R-phase BFO, under biaxial strain of -1.5% in the (0001) plane by PBE (remark: doubtful) → calculated minimum direct band gap 1.018 eV
Pb$_2$HfTiO$_6$ (Amm2, #38) by HSE03 → calculated minimum direct band gap 3.618 eV